Computed values

When the hexagonal Sn2SbBr (11-20) surface in P-6m2, #187 (film 8.5 angstroms in thickness) is calculated with PET-OMAD-S (machine-learned potential), the surface energy is 0.38 J/m².
We ran DFT (r2SCAN) on rhombohedral ScGaO3 in R32, #155 and found that its elastic constant C44 is 83.26 GPa, its highest zone-centre vibration of the computed cell is 664.5 cm⁻¹, its Poisson's ratio (Hill average) is 0.311, its longitudinal speed of sound in a polycrystal is 8.061 km/s, its transverse speed of sound in a polycrystal is 4.218 km/s and its elastic Debye temperature is 638.1 K.
When a neutral Ge vacancy (next to 3 Ge and 1 Si) in GeSi2 in C2/m (72-atom cell) is calculated with DFT (r2SCAN), the mean outward shift of the defect site's first shell of neighbours is -0.214 Å and the largest shift of a host atom is 0.277 Å.
When Cd substituting for Y in YAlO3 in Imma (1 in 8) is calculated with DFT (PBEsol), the substitution energy is 8.18 eV.
We ran BLYP on the V_Na× defect in antiperovskite Na3OCl (35-atom simulation cell, with respect to the elemental phases) (remark: doubtful: it includes the strain energy of another functional's geometry) and found that its defect formation energy is 2.35 eV.
When the Sb_Ta defect in a sheet of TaSe2 (14.3% Sb doping) is calculated with revPBE, the work function is 5.29 eV.
We ran DFT (r2SCAN) on the Sn_Al defect (next to 4 Ag, 1 Cu and 1 Ni) in monoclinic NiAg2Cu2Al5 in Cm, #8 (substitution level 1/15) (remark: doubtful: it includes the strain energy of another functional's geometry) and found that its substitution energy is 0.83 eV.
We ran vdW-DF2 on SnGeSi2O8 in C2 and found that its mean electron mass is 0.59 electron masses.